Simulation summary

| Crystal | Space group | System | Theory | Density of states N(E) averaged over approximately EF ± 0.4 eV [states/eV per atom] |
|---|---|---|---|---|
| trigonal ordered Ge₀.₅SiSn₀.₅C | P3m1 | gallium substitutional on germanium, 25% Ga-doped | DFT-PBE | 0.129 |